Formula  Space group  System  Functional  Result  measured
Au2Sr2O5  P42/m, #84  -  r²SCAN  density ρ 7.87 g cm⁻³; E_hull (compound itself excluded from the hull) 88 meV per atom; cohesive energy per atom 4.29 eV/atom  -
Ca5MgTi6O18  P3  -  r²SCAN  density ρ 3.76 g cm⁻³; E_hull (compound itself excluded from the hull) 47 meV per atom; cohesive energy per atom 6.41 eV/atom  -
BiSbIBr  C2/m, #12  -  r²SCAN+D4  density ρ 5.96 g cm⁻³  -
ZnBeC2N4  C222, #21  -  r²SCAN  density ρ 2.88 g cm⁻³; E_hull (compound itself excluded from the hull) 22 meV per atom; cohesive energy per atom 5.31 eV/atom  -
Mg3NiZnSn3  Cm  -  r²SCAN  density ρ 5.24 g cm⁻³; E_hull (compound itself excluded from the hull) 79 meV per atom; cohesive energy per atom 2.77 eV/atom; density of states at the Fermi level 0.42 per eV per atom  -
2H-TaSe2  P63/mmc  -  r²SCAN+rVV10  density ρ 8.43 g cm⁻³  density = 8.66 g/cm³ (2H)
scheelite-type hafnium(IV) silicate  -  -  r²SCAN  density ρ 7.71 g cm⁻³; E_hull (compound itself excluded from the hull) 71 meV per atom; cohesive energy per atom 7.11 eV/atom  density = 7.76 g/cm³ (scheelite type)
ZrLuGe  I4/mmm, #139  -  r²SCAN  density ρ 8.59 g cm⁻³; E_hull (compound itself excluded from the hull) 54 meV per atom; cohesive energy per atom 5.37 eV/atom; density of states at the Fermi level 0.89 per eV per atom  -
BiICl2  Pnma  -  r²SCAN+D3  density ρ 4.84 g cm⁻³  -
TiSe2O6  P21/c, #14  -  r²SCAN  density ρ 3.94 g cm⁻³; E_hull (compound itself excluded from the hull) -55 meV per atom; cohesive energy per atom 4.61 eV/atom  -
MoRu2Be  Fm-3m  -  GGA-PBE  density ρ 9.64 g cm⁻³; E_hull (compound itself excluded from the hull) 19 meV per atom; cohesive energy per atom 6.02 eV/atom; density of states at the Fermi level 0.20 per eV per atom  -
BeNb  Cmcm, #63  -  r²SCAN  density ρ 6.36 g cm⁻³; E_hull (compound itself excluded from the hull) 36 meV per atom; cohesive energy per atom 5.26 eV/atom; density of states at the Fermi level 0.77 per eV per atom  -
Be2Ru  P-62m, #189  -  r²SCAN  density ρ 6.26 g cm⁻³; E_hull (compound itself excluded from the hull) 449 meV per atom; cohesive energy per atom 4.61 eV/atom; density of states at the Fermi level 0.46 per eV per atom  -
LaAgH3  Pm-3m  -  BEEF-vdW  density ρ 6.58 g cm⁻³; density of states at the Fermi level 0.38 per eV per atom  -
Y4Ge3  I-43d  -  r²SCAN  density ρ 5.50 g cm⁻³; E_hull (compound itself excluded from the hull) -33 meV per atom; cohesive energy per atom 5.03 eV/atom; density of states at the Fermi level 0.05 per eV per atom  -
Hg2MgSr  Fm-3m, #225  -  r²SCAN  density ρ 8.20 g cm⁻³; E_hull (compound itself excluded from the hull) 42 meV per atom; cohesive energy per atom 1.53 eV/atom; density of states at the Fermi level 0.56 per eV per atom  -
TlNa3K2O4  Pmc21, #26  -  r²SCAN  density ρ 4.16 g cm⁻³; E_hull (compound itself excluded from the hull) 7 meV per atom; cohesive energy per atom 3.15 eV/atom  -
TiIn2F6  Fm-3m, #225  -  r²SCAN+rVV10  density ρ 4.31 g cm⁻³; E_hull (compound itself excluded from the hull) 52 meV per atom; cohesive energy per atom 4.58 eV/atom  -
AgScS2  P-3m1  -  r²SCAN+rVV10  density ρ 4.75 g cm⁻³; E_hull (compound itself excluded from the hull) -15 meV per atom; cohesive energy per atom 4.82 eV/atom  -
SrCa2Pd  Cmcm  -  GGA-PBEsol  density ρ 3.53 g cm⁻³; density of states at the Fermi level 0.46 per eV per atom  -
NiAs-type ZrTe  P63/mmc  -  r²SCAN+rVV10  density ρ 7.62 g cm⁻³; E_hull (compound itself excluded from the hull) 81 meV per atom; cohesive energy per atom 5.24 eV/atom; density of states at the Fermi level 0.36 per eV per atom  -
Y3NiGa3Si2  P-62m  -  r²SCAN  density ρ 5.83 g cm⁻³; E_hull (compound itself excluded from the hull) 105 meV per atom; cohesive energy per atom 4.60 eV/atom; density of states at the Fermi level 0.42 per eV per atom  -
In6CaGe2  P4/mmm, #123  NSP calculation  r²SCAN  density ρ 6.32 g cm⁻³; cohesive energy per atom 2.80 eV/atom; density of states at the Fermi level 0.441 per eV per atom  -
Li2WO4  I-4  -  r²SCAN  density ρ 4.64 g cm⁻³; E_hull (compound itself excluded from the hull) 57 meV per atom; cohesive energy per atom 5.58 eV/atom  -